We ran r2SCAN on the Mössbauer hyperfine parameters of 193Ir in In₂IrO₆ (Pnnm) and found that its quadrupole splitting (Ir) is -3.39 mm/s and its field gradient Vzz (Ir) is -21.9 ×10²¹ V/m².
We ran r2SCAN on the Mössbauer hyperfine parameters of 193Ir in Ti₄Mo₃Ir (Pmmm) and found that its quadrupole splitting (Ir) is 2.86 mm/s, its field gradient Vzz (Ir) is 18.3 ×10²¹ V/m² and its field gradient's asymmetry (Ir) is 0.28.
When the Mössbauer hyperfine parameters of 193Ir in LaIrPdSn₂ (P4/nmm) is calculated with r2SCAN, the quadrupole splitting (Ir) is 0.04 mm/s, the field gradient Vzz (Ir) is 0.24 ×10²¹ V/m² and the field gradient's asymmetry (Ir) is 0.00.
We ran r2SCAN on the 193Ir Mössbauer spectrum of TiMn3Ir2Al2 (P-4m2) and found that its quadrupole splitting (Ir) is 1.20 mm/s, its field gradient Vzz (Ir) is 7.81 ×10²¹ V/m² and its field gradient's asymmetry (Ir) is 0.01.
When the Mössbauer hyperfine parameters of 197Au in C₁₂H₁₆AuS₈ (P1) is calculated with r²SCAN+rVV10, the quadrupole splitting (Au) is 2.06 mm/s, the field gradient Vzz (Au) is 18.6 ×10²¹ V/m² and the field gradient's asymmetry (Au) is 0.52.
When the Mössbauer hyperfine parameters of 193Ir in Sr₃Ir₂Ge₂ (Pbcm) is calculated with r2SCAN, the quadrupole splitting (Ir) is 5.40 mm/s, the field gradient Vzz (Ir) is 30.7 ×10²¹ V/m² and the field gradient's asymmetry (Ir) is 0.95.
We ran r2SCAN on the Mössbauer hyperfine parameters of 197Au in HfAu₂Zn₃ (P6/mmm) and found that its quadrupole splitting (Au) is -1.02 mm/s, its field gradient Vzz (Au) is -9.64 ×10²¹ V/m² and its field gradient's asymmetry (Au) is 0.00.
When the 197Au Mössbauer spectrum of RbKAu2Te2 (P-3m1) is calculated with r²SCAN+rVV10, the quadrupole splitting (Au) is 4.19 mm/s, the field gradient Vzz (Au) is 39.5 ×10²¹ V/m² and the field gradient's asymmetry (Au) is 0.00.